Simulation summary

| crystal | space group | functional | remark | ΔEf [eV/atom] | experiment |
|---|---|---|---|---|---|
| Sn4Te2S3Se3 | P3m1 | rVV10 | - | -0.3 | - |
| ordered CdSiP₀.₅Sb₀.₅As | C2, #5 | MACE-MPA-0 (machine-learned potential) | - | -0.1 | - |
| Cd4SeTe3 | Pmm2 | HSE06 | - | -0.6 | - |
| Ti₄MoIr₃ | I4/mmm, #139 | HSE06 | doubtful: it includes the strain energy of another functional's geometry | -0.9 | - |
| TiRhAg | C2/c | PET-OMat-S (machine-learned potential) | - | -0.3 | - |
| Ba2LaSbO6 | C2/m | MACE-MPA-0 (machine-learned potential) | - | -2.8 | - |
| CaTiAu₂Ge | I-4m2, #119 | r2SCAN | - | -0.5 | - |
| CaCo₂BP | I4mm, #107 | MS-B86bl | - | -0.6 | - |
| ordered In₀.₈Ga₀.₂P₀.₄Sb₀.₆ | R3m, #160 | PBEsol | - | -0.1 | - |
| CaLaPdZn2 | Imm2 | PBEsol | - | -0.5 | - |
| Hf₃As₄ | I-43d, #220 | MS1 | - | -0.8 | - |
| C49-TiSi₂ | - | r2SCAN | - | -0.6 | TiSi2 (orthorhombic, Fddd): formation enthalpy = -42.9 kcal/mol, or -0.62 eV/atom |